Computed values

According to DFT (r2SCAN), C on O's site with added F near the interface of amorphous HfO2 on amorphous In2O3 (6.4 Å into the amorphous In2O3 from interface 1) (remark: one site in one model; includes a wider rearrangement of the stack; a lower state of another sort isn't counted; an unsure charge correction; its depth differs with its charge; not checked against measurements) has an E_bind (> 0 if bound) relative to interstitial F 5.8 Å into amorphous In2O3, EF at VBM (a-In2O3) of 0.89 eV, an Eb (positive if bound) vs. interstitial F 5.8 Å into amorphous In2O3, EF at mid-gap of amorphous In2O3 of 0.89 eV and a fluorine binding energy with respect to interstitial F 5.8 Å into amorphous In2O3 (positive = bound), Fermi level at the conduction-band minimum of amorphous In2O3 of 0.89 eV.